1. isolated system of one neutral calcium atom and one neutral manganese atom, lowest electronic state found, relative to the separate atoms: scalar-relativistic PBE0 (remark: not checked against measurements) interatomic potential at 0.5 Å 962.4 eV, interatomic potential at 0.6 Å 533.2 eV, interatomic potential at 0.7 Å 289.7 eV, interatomic potential at 0.8 Å 167.8 eV, interatomic potential at 0.9 Å 104.1 eV, interatomic potential at 1 Å 65.82 eV
2. isolated system of one neutral manganese atom and one neutral barium atom, lowest electronic state found, relative to the separate atoms: scalar-relativistic ωB97M-V (remark: not checked against measurements) interatomic potential at 2.2 Å 1.815 eV, interatomic potential at 2.4 Å 1.346 eV, interatomic potential at 2.6 Å 1.111 eV
3. isolated system of one neutral beryllium atom and one neutral zirconium atom, lowest electronic state found, relative to the separate atoms: scalar-relativistic Hartree-Fock (remark: not checked against measurements) interatomic potential at 0.35 Å 1000.6 eV, interatomic potential at 0.4 Å 713.2 eV, interatomic potential at 0.45 Å 518.4 eV, interatomic potential at 0.5 Å 385.1 eV, interatomic potential at 0.6 Å 226.1 eV, interatomic potential at 0.7 Å 141.0 eV
4. isolated system of one neutral niobium atom and one neutral tungsten atom, lowest electronic state found, relative to the separate atoms: scalar-relativistic MP2 (remark: not checked against measurements; lacks spin-orbit coupling, which matters here; less sure, as one determinant describes the pair poorly; far from CCSD(T), as second order isn't enough) interatomic potential at 2 Å -10.38 eV
5. isolated system of one neutral boron atom and one neutral chlorine atom, lowest electronic state found, relative to the separate atoms: scalar-relativistic Hartree-Fock (remark: not checked against measurements) interatomic potential at 1.3 Å 0.642 eV, interatomic potential at 1.4 Å -1.723 eV
6. isolated system of one neutral argon atom and one neutral technetium atom, lowest electronic state found, relative to the separate atoms: scalar-relativistic CCSD(T) (remark: not checked against measurements) interatomic potential at 2.2 Å 1.558 eV, interatomic potential at 2.4 Å 0.898 eV, interatomic potential at 2.6 Å 0.561 eV, interatomic potential at 2.8 Å 0.362 eV, interatomic potential at 3 Å 0.229 eV
7. an isolated pair of neutral V and Xe atoms, lowest electronic state found, relative to the separate atoms: scalar-relativistic r²SCAN (remark: not checked against measurements; r2SCAN's free V atom has a configuration that isn't the lowest in CCSD(T)) interatomic potential at 1.6 Å 18.52 eV, interatomic potential at 1.8 Å 8.720 eV, interatomic potential at 2 Å 3.959 eV, interatomic potential at 2.2 Å 1.705 eV, interatomic potential at 2.4 Å 0.678 eV, interatomic potential at 2.6 Å 0.233 eV
8. an isolated pair of neutral Mg and Kr atoms, lowest electronic state found, relative to the separate atoms: scalar-relativistic ωB97M-V (remark: not checked against measurements) interatomic potential at 3 Å 0.258 eV, interatomic potential at 3.25 Å 0.124 eV, interatomic potential at 3.5 Å 0.052 eV, interatomic potential at 3.75 Å 0.014 eV
9. an isolated pair of neutral V and In atoms, lowest electronic state found, relative to the separate atoms: scalar-relativistic ωB97M-V (remark: not checked against measurements) interatomic potential at 2 Å 2.022 eV, interatomic potential at 2.2 Å 0.241 eV, interatomic potential at 2.4 Å -0.731 eV
10. an isolated pair of neutral Ag and In atoms, lowest electronic state found, relative to the separate atoms: scalar-relativistic r²SCAN (remark: not checked against measurements) interatomic potential at 2.4 Å -1.681 eV
11. isolated system of one neutral beryllium atom and one neutral argon atom, lowest electronic state found, relative to the separate atoms: scalar-relativistic CCSD(T) (remark: not checked against measurements) interatomic potential at 0.7 Å 98.71 eV, interatomic potential at 0.8 Å 67.10 eV, interatomic potential at 0.9 Å 44.86 eV, interatomic potential at 1 Å 29.59 eV, interatomic potential at 1.1 Å 19.47 eV, interatomic potential at 1.2 Å 12.92 eV
12. an isolated pair of neutral S and La atoms, lowest electronic state found, relative to the separate atoms: scalar-relativistic LDA (remark: not checked against measurements) interatomic potential at 2 Å -5.515 eV, interatomic potential at 2.2 Å -7.000 eV
13. isolated system of one neutral carbon atom and one neutral mercury atom, lowest electronic state found, relative to the separate atoms: scalar-relativistic PBE0 (remark: not checked against measurements) interatomic potential at 1.1 Å 33.78 eV, interatomic potential at 1.2 Å 20.85 eV, interatomic potential at 1.3 Å 12.62 eV, interatomic potential at 1.4 Å 7.370 eV, interatomic potential at 1.5 Å 4.038 eV, interatomic potential at 1.6 Å 1.948 eV
14. isolated system of one neutral silver atom and one neutral lead atom, lowest electronic state found, relative to the separate atoms: scalar-relativistic LDA (remark: not checked against measurements) interatomic potential at 0.9 Å 508.8 eV, interatomic potential at 1 Å 323.0 eV, interatomic potential at 1.1 Å 209.3 eV
15. an isolated pair of neutral Kr and I atoms, lowest electronic state found, relative to the separate atoms: scalar-relativistic ωB97M-V (remark: not checked against measurements) interatomic potential at 0.3 Å 11135.6 eV, interatomic potential at 0.35 Å 7619.0 eV, interatomic potential at 0.4 Å 5279.8 eV, interatomic potential at 0.45 Å 3744.5 eV, interatomic potential at 0.5 Å 2750.7 eV, interatomic potential at 0.6 Å 1597.8 eV
16. isolated system of one neutral boron atom and one neutral tantalum atom, lowest electronic state found, relative to the separate atoms: scalar-relativistic Hartree-Fock (remark: not checked against measurements) interatomic potential at 0.45 Å 784.3 eV, interatomic potential at 0.5 Å 571.8 eV, interatomic potential at 0.6 Å 322.4 eV